First-principles data

At the ωB97M-V//ωB97X-D3(BJ) level, the gas-phase dissociation HfCl(NMe2)3⁻ → Hf(NMe2)3⁻ + Cl (remark: not checked against measurements; the ion is at best metastable; a dipole-bound anion wouldn't show in this basis) shows a dissociation energy at 0 K of 5.19 eV.

According to ωB97M-V//ωB97X-D3(BJ), the SeBr2⁺ + O dissociation pathway of isolated SeOBr2⁺ (remark: not checked against measurements) has a dissociation energy at 0 K of 2.03 eV.

At the ωB97M-V//ωB97X-D3(BJ) level, O⁺ elimination from CrOCl3⁺ in vacuum to yield CrCl3 (remark: not checked against measurements; unsure, as CCSD(T) disagrees; the double hybrid and the other functionals disagree) shows a dissociation energy at 0 K of 6.99 eV.

According to ωB97M-V//ωB97X-D3(BJ), the gas-phase dissociation CF2=CFCH=CH2⁻ → CF2CFCHCH⁻ + H (parent molecule: 1,1,2-trifluoro-1,3-butadiene) (remark: not checked against measurements) has a dissociation energy at 0 K of 3.36 eV.

At the ωB97M-V//ωB97X-D3(BJ) level, gas-phase Mo⁻ formation from Mo(PH3)⁻ by PH3 elimination (remark: not checked against measurements; the ion is at best metastable) shows a dissociation energy at 0 K of -0.10 eV.

At the ωB97M-V//ωB97X-D3(BJ) level, Rh(CO)3(NO)⁺ → CO⁺ + Rh(CO)2(NO) (gas phase) (remark: not checked against measurements; far from the other functionals) shows a dissociation energy at 0 K of 7.76 eV.

According to ωB97M-V//ωB97X-D3(BJ), the gas-phase dissociation ZrF4(thf)⁺ (in loosely held pieces) → ZrF4⁺ + THF (thf: tetrahydrofuran) (remark: not checked against measurements) has a dissociation energy at 0 K of 4.86 eV.

According to ωB97M-V//ωB97X-D3(BJ), the gas-phase dissociation SiHMe2Cl⁻ → SiHMe2⁻ + Cl (remark: not checked against measurements; the ion is at best metastable) has a dissociation energy at 0 K of 3.24 eV.

According to ωB97M-V//ωB97X-D3(BJ), the gas-phase dissociation MnCpF⁺ → MnF⁺ + Cp (remark: not checked against measurements) has a dissociation energy at 0 K of 3.06 eV.

According to ωB97M-V//ωB97X-D3(BJ), the gas-phase dissociation MoCp2F2⁻ (rearranged) → MoCp2F⁻ + F (remark: not checked against measurements) has a dissociation energy at 0 K of 4.29 eV.

According to ωB97M-V//ωB97X-D3(BJ), the gas-phase dissociation Ga(allyl)Me⁻ → Ga(allyl) + CH3⁻ (remark: not checked against measurements) has a dissociation energy at 0 K of 2.41 eV.

According to ωB97M-V//ωB97X-D3(BJ), F⁺ elimination from C2F5I⁺ in vacuum to yield CF3CFI (parent molecule: pentafluoroiodoethane) (remark: not checked against measurements) has a dissociation energy at 0 K of 12.20 eV.

According to ωB97M-V//ωB97X-D3(BJ), the gas-phase dissociation Ni(MeCp)(OH)⁺ → Ni(MeCp) + OH⁺ (remark: not checked against measurements; spin-contaminated) has a dissociation energy at 0 K of 9.15 eV.

According to ωB97M-V//ωB97X-D3(BJ), the gas-phase dissociation BMe2(StBu)⁻ → BMe(StBu)⁻ + CH3 (remark: not checked against measurements; the ion is at best metastable) has a dissociation energy at 0 K of 3.08 eV.

At the ωB97M-V//ωB97X-D3(BJ) level, the unimolecular decomposition BaCl2⁻ → Cl⁻ + BaCl in vacuum (remark: not checked against measurements) shows a dissociation energy at 0 K of 2.35 eV.

At the ωB97M-V//ωB97X-D3(BJ) level, the gas-phase dissociation GeMe(NH2)⁺ → GeMe⁺ + NH2 (remark: not checked against measurements) shows a dissociation energy at 0 K of 2.50 eV.